With r²SCAN+U, we obtain for natrochalcite-type RbCu2H3Se2O10 a mean Bader basin volume (Rb) of 23.7 Å³, a mean Bader basin volume (Cu) of 9.3 Å³, a mean Bader basin volume (H) of 2.1 Å³, a mean Bader basin volume (Se) of 8.2 Å³ and a mean Bader basin volume (O) of 15.0 Å³. Calculations on W3CoB3 (Cmcm) with r2SCAN yield a calculated band gap with spin-orbit coupling of 0.00 eV.